DFT results

We ran SevenNet-0 (machine-learned potential) on wurtzite CdS [P63mc] (+0.8% biaxial strain in the (0001) plane) and found that its E(ε) − E(0) is 0.829 meV per atom and its mean in-plane stress σ<sub>∥</sub> (positive = tensile) is 0.624 GPa.

When hexagonal MgCr<sub>6</sub>Al<sub>2</sub>GaAs<sub>3</sub> [P-6m2] (+1% biaxial strain in the (0001) plane, other dimensions held) is calculated with PET-OMAD-S (machine-learned potential), the E(ε) − E(0) is 3.292 meV per atom and the mean in-plane stress σ<sub>∥</sub> (positive = tensile) is 3.748 GPa.

We ran PBEsol on monoclinic soda ash (Na<sub>2</sub>CO<sub>3</sub>) [C2/m] (+1.5% biaxial strain in the (001) plane) and found that its E(ε) − E(0) is 1.801 meV per atom and its mean in-plane stress σ<sub>∥</sub> (positive = tensile) is 1.666 GPa.

When In3Ga2P2As3 [R3m] (-0.5% biaxial strain in the (0001) plane) is calculated with SevenNet-0 (machine-learned potential), the E(ε) − E(0) is 0.395 meV per atom and the mean in-plane stress σ<sub>∥</sub> (positive = tensile) is -0.490 GPa.

We ran MACE-MPA-0+D3(BJ) (machine-learned potential) on orthorhombic LN (LiNbO<sub>3</sub>) [Pna2<sub>1</sub>] (+1.2% biaxial strain in the (001) plane) and found that its E(ε) − E(0) is 1.936 meV per atom and its mean in-plane stress σ<sub>∥</sub> (positive = tensile) is 2.401 GPa.

When alpha-quartz SiO2 [P3221] (+1% biaxial strain in the (0001) plane) is calculated with PET-OMat-S (machine-learned potential), the E(ε) − E(0) is 0.725 meV per atom and the mean in-plane stress σ<sub>∥</sub> (positive = tensile) is 0.874 GPa.

We ran PBE on monoclinic Cd<sub>5</sub>ZnSSe<sub>5</sub> [Pm] (+2.4% uniaxial strain along [010]) and found that its E(ε) − E(0) is 2.018 meV per atom and its uniaxial stress (+ tensile, − compressive) is 1.038 GPa.

When nickel (Ni) (+0.75% biaxial strain in the (111) plane) is calculated with MEAM (force field), the E(ε) − E(0) is 1.502 meV per atom and the mean in-plane stress σ<sub>∥</sub> (positive = tensile) is 2.885 GPa.